Within r²SCAN+U, rhombohedral CrF6In (R-3, No. 148) is found to have an electron mass (in the ab plane) of 2.2 m_e and an electron mass (along c) of 1.4 m_e.

orthorhombic BiCaGaO4 (Cmcm, No. 63) was studied in r²SCAN, where its electron mass (along b) equals 0.55 m_e, its electron mass (along c) equals 0.65 m_e and its electron mass (along a) equals 1.9 m_e.

monoclinic CdPuRb2Se4 (P2/m, No. 10) was studied in r²SCAN+rVV10, where its electron mass (along b) equals 7.4 m_e, its electron mass (at 2° from [10−1]) equals 15 m_e and its electron mass (at 7° from [101]) equals 30 m_e.

trigonal AsBaNaO4 (P3m1, No. 156) was studied in r²SCAN, where its electron mass (in the ab plane) equals 0.47 m_e and its electron mass (along c) equals 0.44 m_e.

Within r²SCAN, monoclinic CdHK2P (P21/m, No. 11) is found to have an electron mass (along b) of 0.17 m_e, an electron mass (at 17° from [101]) of 0.52 m_e and an electron mass (at 11° from [10−1]) of 2.1 m_e.

Within r²SCAN+rVV10, monoclinic GdS3Tl3 (P21/m, No. 11) is found to have an electron mass (along b) of 0.24 m_e, an electron mass (at 14° from the normal to the ab plane) of 0.29 m_e and an electron mass (at 14° from a) of 0.59 m_e.

Within r²SCAN, In3HfF9 (Cc) is found to have an electron mass (at 4° from c) of 0.97 m_e, an electron mass (along b) of 2.2 m_e and an electron mass (at 4° from the normal to the bc plane) of 21 m_e.

Within r²SCAN+rVV10, monoclinic C7H9CuIN (C2/c, No. 15) is found to have an electron mass (at 9° from the normal to the ab plane) of 2.0 m_e, an electron mass (along b) of 3.0 m_e and an electron mass (at 9° from a) of 3.2 m_e.